Calculated properties

Calculations on LuHBrI (space group P3̄m1, No. 164) (P3̄m1 configuration, 25% heteroatomic pairs) with vdW-DF (remark: doubtful: it includes the strain energy of another functional's geometry) yield an energy measured from that of the P3̄m1 ordering with an unlike-pair fraction of 10% of 0.031 meV atom⁻¹.
Calculations on ZrNbCAs (space group P3̄m1, No. 164) (P3̄m1 configuration, 15% heteroatomic pairs) with LDA (remark: doubtful: it includes the strain energy of another functional's geometry) yield an energy measured from that of the P3̄m1 ordering with an unlike-pair fraction of 10% of 30.90 meV atom⁻¹.